Simulation summary

Calculations on inverse spinel nickel ferrite (P4122) with r2SCAN+U yield a bulk modulus K of 198 GPa. In the lab, NiFe2O4 (Fd-3m) shows a bulk modulus of 198.2 GPa. Calculations on O3ScTi (R-3) with r2SCAN+U yield a maximum local moment m_max of 0.67 μ_B, a magnetisation μ0M of 0.00 T and an energy change from FM to the most stable non-FM ordering of -1 meV per magnetic atom. With r2SCAN+D4, we obtain for O7P4Se (P-1) a bulk modulus K of 11 GPa. With the RPA on the bulk modulus (on r2SCAN's orbitals), we obtain for AgAlCdTe3 (Cm) a RPA bulk modulus of 47.4 GPa. With diffusion Monte Carlo on cohesion (with LDA's fixed nodes), we obtain for AsBr5Ca4 (Cmmm) a DMC atomization energy per atom of 3.84 eV per atom. Calculations on BaLaMgO6Ru (I-4) with DFT-HSE06 yield a calculated minimum direct band gap of 2.58 eV. With DFT-r2SCAN, we obtain for BeF6Li4 (Cc) a volume per atom of 10 Å³/atom. With DFT-r2SCAN, we obtain for Al12Pt7Sr2 (P-6) an enthalpy of formation of -1.0 eV per atom. With DFT-HSE06, we obtain for ScV3O9 (C2/c) an enthalpy of formation of -2.7 eV per atom. With DFT-r2SCAN, we obtain for barium trisulfide (P-421m) a bulk modulus K of 38 GPa. Calculations on AsS5Br (P1) with r2SCAN+rVV10 yield a theoretical density of 2.81 g cm⁻³, an energy above the convex hull of competing phases of 31 meV per atom and a crystal binding energy relative to isolated atoms of 2.95 eV per atom. With DFT-r2SCAN, we obtain for AlIr2O6(10-10) surface (P321) a surface energy σ of 1.9 J/m2.